Crystal & Space group & Case & Theory & Remark & Result \\
\hline
Ba$_4$PtPdBr$_2$ & P2/m, No. 10 & neutral native Br interstitial (Br$_{i}$), 32-atom cell & vdW-DF3-opt2 & - & density of electronic states g(E) within roughly 0.4 eV on either side of the Fermi level 0.506 states/eV per atom \\
Co$_2$CuAl$_3$ & P4/mmm, No. 123 & (101)-oriented surface, 8.1 Å film & MS1 & doubtful: the cells may be in different spin or electronic states, so their differences needn't come from the stated change & vacuum work function 4.30 eV \\